Calculated properties

At the HSE06 hybrid DFT level, Zn substituting for Si in BaCuAlSi2 [I-4m2] (1 in 10) shows an average DOS within approximately ±0.4 eV of the Fermi level of 0.166 states/eV per atom. At the HSE06 hybrid DFT level, GaHg2CsSe4(001) surface [I222, no. 23] (13.7 Å slab) shows a calculated smallest direct gap of 2.556 eV. According to DFT (PBEsol), VScYAsO8 [I-4m2, no. 119] has an average electron effective mass of 2.27 m_0. At the rVV10 level, a sheet of CuSO4 [P21/m] (3 layers) (remark: not the ground state) shows an electron affinity (EA) of 6.99 eV.